* single Nb adatom on the Rh(100) surface: RPBE (remark: the same calculation in r2SCAN+rVV10 missed its lab check on metal adatoms; the adatom is metastable, as it's lower once it enters or rearranges the surface) E_ads (vs. isolated atom, negative = bound) -6.971 eV
* single Mn adatom on the Ir(110) surface: RPBE (remark: the same calculation in r2SCAN+rVV10 missed its lab check on metal adatoms) E_ads (vs. isolated atom, negative = bound) -3.975 eV
* single Sb adatom on monolayer WS2: rev-vdW-DF2 (remark: not checked against measurements; a closer site of lower spin may have been missed) E_ads (vs. isolated atom, negative = bound) -0.290 eV
* a single Ti adatom on Cu(110) under 1.5% of biaxial compression: r2SCAN+rVV10 (remark: this method missed its lab check on metal adatoms) E_ads (vs. isolated atom, negative = bound) -3.909 eV
* a single Mo adatom on Al(111) under 3% of biaxial compression: RPBE (remark: the same calculation in r2SCAN+rVV10 missed its lab check on metal adatoms; the adatom is metastable, as it's lower once it enters or rearranges the surface; functionals disagree on its spin) E_ads (vs. isolated atom, negative = bound) -2.840 eV